Computed values

ωB97M-V//r²SCAN+rVV10 run on a-SiO2 surface covered with fluorine at 4.1 atoms/nm², reaction F* + SiMe3(NMe2) → NMe2* + SiMe3F (SiMe3(NMe2) = (dimethylamino)trimethylsilane), 1.45 nm² cell (remark: r2SCAN+rVV10 missed its lab check on barriers; one patch of a glass that a learned potential made; the slab has a lower form) finished: E_a from the adsorbed state = 1.09 eV, transition-state energy relative to the separated reactants = 0.37 eV
ωB97M(2)//PBE0-D3(BJ) run on gas-phase reaction InH3(PMe3) → InH3 + PMe3 (remark: this method missed its lab check) finished: enthalpy of bond dissociation at 298 K = 85.0 kJ mol⁻¹
r²SCAN with semicore states run on amorphous InGaZnO4, O atom (bonded to 2 Ga and 1 Zn at 1.80 to 1.92 Å), defect-free, quenched sample 1 (remark: such values missed their lab check; a learned potential made the glass) finished: oxygen-17 quadrupolar coupling C_Q = 3.75 MHz
r²SCAN run on wurtzite AlN in P63mc, C on N's site, net spin 1 μB at charge +4 and 0 μB at charge +3 (remark: it has rearranged away from the named sites; one charge is never the lowest (negative U); the spin is unsure; a lower electronic state was found; an unsure charge correction; one charge would lose its carrier to a band; such values missed their lab check) finished: Franck–Condon shift d_FC in charge state +4, from the geometry of charge state +3 = 1.15 eV, S (q = +4, from the q = +3 geometry) = 25, effective phonon energy ħΩ in charge state +4, along the +4/+3 configuration coordinate = 42 meV, Franck–Condon shift d_FC in charge state +3, from the geometry of charge state +4 = 1.19 eV, S (q = +3, from the q = +4 geometry) = 31, effective phonon energy ħΩ in charge state +3, along the +4/+3 configuration coordinate = 33 meV
r²SCAN run on zinc-blende AsGa, As antisite on the Ga site, net spin 1 μB at charge +1 and 0 μB at charge 0 (remark: this level is far from its measurements; this method missed its lab check) finished: (+/0) thermodynamic transition level above the valence band edge = 0.59 eV, (+/0) thermodynamic transition level below the conduction band edge = 0.37 eV
r²SCAN run on cubic GaP, Cd–H complex (Cd_Ga–H_i), charge 0, C3v symmetry, atom: the defect's H, with 1 P and 1 Cd as neighbours finished: Einstein frequency along the stiffest axis (all other atoms fixed) = 2505 1/cm, middle principal Einstein frequency of the atom with the rest of the lattice held fixed = 369 1/cm, Einstein wavenumber along the softest principal axis (all other atoms fixed) = 367 1/cm
r²SCAN+rVV10//rev-vdW-DF2 run on the reaction MoCpN(CO)* → MoN(CO)* + (Cp)* on Mo(110) (remark: the same calculation in rev-vdW-DF2 missed its lab check; only an estimate, as no saddle converged) finished: transition-state energy relative to the adsorbed reactant = 1.53 eV
transition-state theory on rev-vdW-DF2//r²SCAN+rVV10 run on clean TiN (100) facet, reaction Zr(NMe2)4 → C8H23N4Zr* + H* (by C-H scission, on the surface's metal atoms; Zr(NMe2)4 = tetrakis(dimethylamido)zirconium) at a full inhibitor layer of aniline (bound by aniline → C6H6N* + ½ H2; 4.5 per nm²), 1.78 nm² cell, gas at 10 Pa (remark: not checked against measurements; a higher saddle may lie on the way; an unconfirmed saddle; its electronic state is in doubt; with estimated vibrations) finished: Arrhenius activation energy of the reaction from the adsorbed state at 250 °C = 3.02 eV, log10 k_fwd (k_fwd in s⁻¹, adsorbed reactant) at 250 °C = -21.6
r²SCAN+rVV10 run on clean Si(111)-2×2 with adatoms, reaction SiH3Cl(g) → SiH3* + Cl* (dissociative adsorption; SiH3 goes to the Si rest atom and Cl to the Si adatom) at an adatom and the nearest rest atom (bare Si and bare Si), 1.54 nm² cell finished: length of the new Si-Si bond in the product = 2.35 Å, d(Cl–Si) of the new bond in the product = 2.07 angstrom
rev-vdW-DF2 run on B-covered W(110) surface (atomic B adlayer), 1.14 nm² cell finished: electron work function at a surface coverage of 0.9 nm⁻² = 5.12 eV, mean net charge per adsorbate from Bader analysis, coverage 0.9 per nm² = -0.75 e, electron work function at a surface coverage of 5.3 nm⁻² = 5.35 eV, mean net charge per adsorbate from Bader analysis, coverage 5.3 per nm² = -0.43 e, electron work function at a surface coverage of 7.9 nm⁻² = 5.03 eV, mean net charge per adsorbate from Bader analysis, coverage 7.9 per nm² = -0.36 e
RPBE//r²SCAN+rVV10 run on otherwise clean Si(111)-2×2 with adatoms, reaction Br* + H* → HBr(g) (recombinative desorption) at an adatom and the nearest rest atom (Si-Br and Ge-H), 1.54 nm² cell (remark: r2SCAN+rVV10 missed its lab check on barriers; the saddle may be that of another motion) finished: forward activation energy = 1.71 eV, backward barrier from the adsorbed products = -0.03 eV, maximum uphill energy along the full pathway through desorption, from any state to any later one = 1.77 eV
rev-vdW-DF2 run on Al(Me-amd) adsorbed on Ru(10-11), Me-amd: N,N'-dimethylacetamidinate (remark: this method missed its lab check) finished: E_f (vs. Al(s), CH4(g), NH3(g), H2(g)) = 0.67 eV